Within r2SCAN, Al1 Ge1 in P1̄, No. 2 is found to have a cell volume per atom of 21.2 Å³ per atom. Within HSE06, Co2HfGa in P4/mmm is found to have a cell volume per atom of 13.4 Å³ per atom. Within r2SCAN+rVV10, Al1 In1 O7 Si2 in C2, No. 5 is found to have a cell volume per atom of 10.6 Å³ per atom. B1 Hf2 Ru6 in Fm3̄m, No. 225 was studied in HSE12, where its cell volume per atom equals 14.0 Å³ per atom. Bi1 O1 S1 in I4/mmm, No. 139 was studied in r2SCAN+D4, where its cell volume per atom equals 18.7 Å³ per atom. LaCu2B2C in I4/mmm was studied in PET-MAD-S 1.6 (machine-learned potential), where its cell volume per atom equals 12.3 Å³ per atom. Within PET-OMat-S (machine-learned potential), Bi1 Cu1 S4 Zr1 in Imma, No. 74 is found to have a cell volume per atom of 22.6 Å³ per atom. C2 Ti2 W1 in R3m, No. 160 was studied in HSE06, where its cell volume per atom equals 11.4 Å³ per atom. Ge1 Ni2 Pd1 in P4/mmm, No. 123 was studied in HSE06, where its cell volume per atom equals 12.3 Å³ per atom. O6 Sn2 Ti1 in P3̄1m, No. 162 was studied in SevenNet-0 (machine-learned potential), where its cell volume per atom equals 11.7 Å³ per atom. Within HSE06, Bi3 In5 P2 in I4̄m2, No. 119 is found to have a cell volume per atom of 32.8 Å³ per atom. Within HISS, HfVSi2O7 in C2 (at 1.5 GPa) is found to have a cell volume per atom of 11.5 Å³ per atom. Within r2SCAN, In3GaN3Sb in Cm is found to have a cell volume per atom of 19.7 Å³ per atom. La1 Lu1 O6 Y2 in P3m1, No. 156 (biaxially strained by -0.5% in the (0001) plane) was studied in PBEsol, where its cell volume per atom equals 13.7 Å³ per atom. Within PBEsol, S6 Te1 Zn7 in Imm2, No. 44 is found to have a cell volume per atom of 20.3 Å³ per atom. Within PBEsol, Co1 Cu1 Ga2 in I4̄m2, No. 119 is found to have a cell volume per atom of 12.3 Å³ per atom.